First-principles data

Within SCAN+rVV10, an ordered LiBaP0.5Sb0.5(11-20) slab [P-6m2] (film thickness 9.4 Å) is found to have an ionisation energy of 3.06 eV. an AgAlCd2S4(100) slab [I-42m] (film thickness 14.3 Å) was studied in r²SCAN+D3(BJ)-ATM, where its ionisation energy equals 6.57 eV. a CuSbSe(010) slab [Pnma] (film thickness 6.1 Å) was studied in HSE06, where its ionisation energy equals 5.27 eV. Within LDA, the (110) surface of AgBiF4 [I41md] (10.8 Å film) is found to have an ionisation energy of 6.71 eV. Within r²SCAN+D3(BJ)-ATM, the (001) surface of TlTaSe3 [Pnma] (7.4 Å film) is found to have an ionisation energy of 5.29 eV. Within TASK, a two-dimensional structure of At2Cd [R-3m] (4 ML) is found to have an ionisation energy of 6.13 eV. A two-dimensional structure of HfS6VZr [Cm] (2 ML) was studied in HSE06+D3(BJ) (remark: doubtful), where its ionisation energy equals 6.65 eV. Within SCAN, an AgBr3(11-20) slab [R-3m] (film thickness 4.2 Å) is found to have an ionisation energy of 6.52 eV. A two-dimensional structure of Cl2Se2Th [C2/m] (number of layers: 1) was studied in rVV10, where its ionisation energy equals 6.09 eV. Within r²SCAN+D3(BJ), a two-dimensional structure of ordered In0.5Ga0.5S0.5Se0.5 [Cm] (number of layers: 1) (remark: doubtful) is found to have an ionisation energy of 5.72 eV. Within PBEsol, an ordered GaP0.8Sb0.2(100) slab [I-4] (film thickness 8.8 Å) is found to have an ionisation energy of 4.69 eV. a MgMnO6Sc2(11-20) slab [R-3] (film thickness 5.3 Å) was studied in PBEsol, where its ionisation energy equals 5.62 eV. a Mg2SSe2Zn(100) slab [Cmc21] (film thickness 18.5 Å) was studied in r2SCAN, where its ionisation energy equals 6.30 eV. a LiS2Sn(10-10) slab [R-3m] (film thickness 4.3 Å) was studied in PBEsol (remark: doubtful: a label or description may not fit the structure that was computed), where its ionisation energy equals 5.51 eV. Within BEEF-vdW, an AlCdCuS3(010) slab [Cm] (film thickness 7.6 Å) is found to have an ionisation energy of 5.60 eV. a H2HfTe(11-20) slab [R3m] (film thickness 8.9 Å) was studied in MS0, where its ionisation energy equals 4.89 eV.